Compound, Space group, Case, Theory, Remark, Result
ordered Sn₀.₂Si₀.₁Ge₀.₇C, No. 5, +1.5% shear strain between [100] and [001], PBE, -, mean nearest-neighbor separation 1.999 Å; shortest bond length from Ge to its first coordination sphere 1.995 Å; longest Ge–X distance (X = first-shell neighbor) 2.033 Å
ordered Ta₀.₈Nb₀.₂P, No. 187, -, PBEsol, -, ΔH_f -1.04 eV/atom
lithium metathiogermanate, No. 9, -, r²SCAN+rVV10, doubtful, hole effective mass (harmonic mean over directions) 0.834 m₀
CdPbSeTe, No. 160, +0.8% uniaxial strain along [0001], PBEsol, -, energy relative to the unstrained structure 0.248 meV/atom; uniaxial stress (tension positive) 0.359 GPa
HfS₂Se₂Sn, No. 10, +3% biaxial strain in the (100) plane, LDA, without LO-TO splitting, top zone-centre optical mode 287 cm-1
ordered GeS₀.₂₅Se₀.₃₇₅Te₀.₃₇₅, No. 25, -, PBE, -, density ρ 5.330 g cm⁻³; mean nearest-neighbor separation 2.629 Å; cell length a 4.081 Å; lattice parameter b 8.158 Å; lattice constant c 11.84 Å; mean first-shell distance ⟨R⟩ for the Ge site 2.890 Å
Cs2NiO2, I4/mmm, on the lattice of Rb2NiO2, PBEsol, -, bulk modulus B_0 51 GPa
ordered GaSe₀.₅S₀.₅, -, two-dimensional (2D) nanosheet, PET-OMat-S+D3(BJ) (machine-learned potential), -, mean 2D Young's modulus 72.20 N/m
Ga₂In₄P₃Sb₃, No. 8, -, MACE-MPA-0+D3(BJ) (machine-learned potential), -, ΔH_f -0.13 eV/atom
Ga-Al-Bi compound Ga₅AlBi₆, No. 156, -, LDA, doubtful: it includes the strain energy of another functional's geometry, ΔH_f 0.08 eV/atom
rock salt tin(II) selenide, No. 225, -, LDA, without LO-TO splitting, top zone-centre optical mode 53 cm-1
Ag-Cd compound AgCd, No. 227, -, PBE, -, min. optical phonon freq. at Γ (imag. as negative) 107.9 cm-1
2H-silicon carbide, -, at 5 GPa, PBE, -, volumetric strain -2.220 %
ordered In₀.₂₅Ga₀.₇₅Se, No. 156, -, LDA, -, hole effective mass (harmonic mean over directions) 0.167 m₀
Mn6RuPtC2, P4/mmm, on the lattice of Mn6RuPtN2, WC, doubtful, DOS within ~0.2 eV of E_F 0.707 states/eV per atom; spin polarization ratio near the Fermi energy 15.21 %; maximum local spin moment 2.589 μB
ReSSe, -, "sheet, on the lattice of WSSe", PBE, doubtful, vacuum work function 4.08 eV